Calculated properties

compound; system; theory; remark; result
Ru(0001) fully covered with fcc-site H; Si atom (bonded to 2 H and 2 N, and to 2 Ru of the surface) of intact adsorbed SiH2(NHtBu)2, adsorption density 0.63 nm⁻²; r2SCAN ΔSCF on r2SCAN+rVV10 geometries; "its lab check passed, but had no case like this; at best metastable, as a reacted form is lower"; core-level Si 2p3/2 binding energy (from the Fermi level, calibrated to one measured line) 100.70 eV
pristine Cu(100); "Si atom (in Cl5Si2; bonded to 2 Cl and Si, and to 2 Cu of the surface) of reacted Si2Cl6 (split into Cl5Si2 (on Cu) and Cl (on Cu)), adsorption density 0.99 nm⁻²"; r2SCAN ΔSCF on r2SCAN+rVV10 geometries; "its lab check passed, but had no case like this; other products may be lower"; core-level Si 2p3/2 binding energy (from the Fermi level, calibrated to one measured line) 100.97 eV
H–Si(110) (one Si–H bond per top-layer atom); "surface Si atom (bonded to H and 3 Si; 2.0 Å below the adsorbate-free surface's top heavy atom) beside reacted Cl2 (split into 2 × Cl (on Si)), adsorption density 0.80 nm⁻²"; PBEsol ΔSCF on r2SCAN+rVV10 geometries; other products may be lower; "core-level Si 2p3/2 binding energy (from the vacuum level of the adsorbate-free surface, calibrated to one measured line) 104.14 eV; core-level Si 2p3/2 binding-energy shift (relative to the substrate's own line) 0.11 eV"
bare, unpassivated (1-102) surface of the α polymorph of Al2O3; Si atom (bonded to 3 C and Cl) of intact adsorbed SiMe3Cl, adsorption density 0.82 nm⁻²; PBEsol ΔSCF on r2SCAN+rVV10 geometries; "its lab check passed, but had no case like this; at best metastable, as a reacted form is lower"; core-level Si 2p3/2 binding energy (from the vacuum level of the adsorbate-free surface, calibrated to one measured line) 106.85 eV
clean, dimerized Si0.5Ge0.5(100) with p(2x2) dimer buckling; "surface Si atom (bonded to 3 Ge, and to Ru of the adsorbate; 0.4 Å below the adsorbate-free surface's top heavy atom) beside intact adsorbed RuCp2, adsorption density 0.82 nm⁻²"; HSE06 ΔSCF on r2SCAN+rVV10 geometries; "its lab check passed, but had no case like this; one random arrangement of the alloy; partly dissociated, with a bond stretched by over 18%"; "core-level Si 2p3/2 binding energy (from the vacuum level of the adsorbate-free surface, calibrated to one measured line) 104.17 eV; core-level Si 2p3/2 binding-energy shift (relative to the substrate's own line) -0.06 eV"
bare Mo(110); "Si atom (in BrSi; bonded to Br, and to 4 Mo of the surface) of reacted SiBr4 (split into BrSi (on Mo) and 3 × Br (on Mo)), coverage 0.89 per nm²"; r2SCAN ΔSCF on r2SCAN+rVV10 geometries; "its lab check passed, but had no case like this; other products may be lower"; core-level Si 2p3/2 binding energy (from the Fermi level, calibrated to one measured line) 99.03 eV
beta-Si3N4 (0001) (clean surface); "surface Si atom (bonded to 3 N, and to F of the adsorbate; 0.4 Å below the adsorbate-free surface's top heavy atom) beside intact adsorbed hexafluorobutadiene, adsorption density 0.67 nm⁻²"; PBEsol ΔSCF on r2SCAN+rVV10 geometries; "its lab check passed, but had no case like this; the surface is metastable, as it has a lower form; at best metastable, as a reacted form is lower"; "core-level Si 2p3/2 binding energy (from the vacuum level of the adsorbate-free surface, calibrated to one measured line) 108.69 eV; core-level Si 2p3/2 binding-energy shift (relative to the substrate's own line) 1.96 eV"
clean NiSi(010) (Pnma setting, b the shortest axis); "surface Si atom (bonded to 4 Ni and Si, and to N of the adsorbate; level with the adsorbate-free surface's top heavy atom; one of 3 alike) beside intact adsorbed W(NtBu)2(NMe2)2, adsorption density 0.44 nm⁻²"; r2SCAN ΔSCF on r2SCAN+rVV10 geometries; "its lab check passed, but had no case like this; the thin slab distorts; the surface is metastable, as it has a lower form; partly dissociated, with a bond stretched by over 18%"; "core-level Si 2p3/2 binding energy (from the Fermi level, calibrated to one measured line) 99.67 eV; core-level Si 2p3/2 binding-energy shift (relative to the substrate's own line) 0.10 eV; initial-state part of the Si 2p3/2 shift (relative to the substrate's own line) -0.02 eV; final-state (screening) part of the Si 2p3/2 shift (relative to the substrate's own line) 0.12 eV"
amorphous HfO2 with 6.7 OH per nm²; Si atom (bonded to 3 Cl and Si, and to 2 O of the surface) of intact adsorbed Si2Cl6, coverage 0.84 per nm²; r2SCAN ΔSCF on r2SCAN+rVV10 geometries; "its lab check passed, but had no case like this; one small patch, and a learned potential made the glass; at best metastable, as a reacted form is lower"; core-level Si 2p3/2 binding energy (from the vacuum level of the adsorbate-free surface, calibrated to one measured line) 106.95 eV
AlN(10-10), with one F on each top Al and one H on each top N; "Si atom (in ClH2Si; bonded to 2 H and Cl, and to F of the surface) of reacted SiH2Cl2 (split into ClFH2Si (with F from the slab, with no bond to the surface) and Cl (on Al)), coverage 1.08 per nm²"; PBEsol ΔSCF on r2SCAN+rVV10 geometries; "its lab check passed, but had no case like this; other products may be lower"; core-level Si 2p3/2 binding energy (from the vacuum level of the adsorbate-free surface, calibrated to one measured line) 108.83 eV
(101) surface of α-cristobalite SiO2 with a single-silanol density of 4.9 nm⁻²; "Si atom (in CH5O3Si; bonded to H, O and C, and to O of the surface) of the adsorbed product of the step O-SiH2Me* + O3 → O-SiHMe(OOOH)* (earlier: SiH3Me binds at O-H and loses H as H2), adsorption density 0.61 nm⁻²"; PBEsol ΔSCF on r2SCAN+rVV10 geometries; "its lab check passed, but had no case like this; the product may have lower forms"; "core-level Si 2p3/2 binding energy (from the vacuum level of the adsorbate-free surface, calibrated to one measured line) 107.31 eV; core-level Si 2p3/2 binding-energy shift (relative to the substrate's own line) -1.10 eV"